Computed values

PtNi2F8 in C2/m, #12
functional: MACE-MPA-0 (machine-learned potential)
remark: not the ground state
lowest zone-centre optic mode frequency (negative when imaginary): 70.72 cm⁻¹

In4CdP4Se in R3m, #160
functional: PET-OMat-S (machine-learned potential)
lowest zone-centre optic mode frequency (negative when imaginary): 32.28 cm⁻¹

Y4LaSe5 in R-3m, #166
functional: DFT (PBEsol)
lowest zone-centre optic mode frequency (negative when imaginary): 62.16 cm⁻¹

Cu2Ca2PAs in P-6m2, #187
functional: DFT (PBEsol)
lowest zone-centre optic mode frequency (negative when imaginary): 92.23 cm⁻¹

Al2InAs3 in Pmn21, #31
functional: DFT (PBEsol)
lowest zone-centre optic mode frequency (negative when imaginary): 45.57 cm⁻¹

TlYSeTe in P-6m2, #187
functional: PET-OMAD-S (machine-learned potential)
lowest zone-centre optic mode frequency (negative when imaginary): 34.65 cm⁻¹

Ni6Fe5Cr in C2/m, #12
functional: MEAM (force field)
lowest zone-centre optic mode frequency (negative when imaginary): 49.34 cm⁻¹

InBaAs in Pnma, #62
functional: PET-OMat-S (machine-learned potential)
lowest zone-centre optic mode frequency (negative when imaginary): 39.03 cm⁻¹

PbY2Te4 in C2/m, #12
functional: DFT (PBEsol)
lowest zone-centre optic mode frequency (negative when imaginary): 46.01 cm⁻¹

YRh2Ga2 in P4/nmm
functional: DFT (PBEsol)
lowest zone-centre optic mode frequency (negative when imaginary): 40.16 cm⁻¹

Pt3Te8 in R-3, #148
functional: DFT (PBEsol)
lowest zone-centre optic mode frequency (negative when imaginary): 47.70 cm⁻¹

AgPt2B in P21/m, #11
functional: PET-OMat-S (machine-learned potential)
lowest zone-centre optic mode frequency (negative when imaginary): 55.80 cm⁻¹